Simulation summary

Sr₂AlTaTe₆ (space group C2/m, no. 12)
functional: MACE-MPA-0 (machine-learned potential)
frequency of the lowest Γ-point optical mode (negative values denote imaginary frequencies): -43.58 1/cm

LaLuAl₂O₆ (space group R32, no. 155)
functional: DFT-PBE
frequency of the lowest Γ-point optical mode (negative values denote imaginary frequencies): -109.0 1/cm
average ε_∞: 4.441
directionally averaged long-wavelength refractive index: 2.107
birefringence (n_e − n_o): -0.033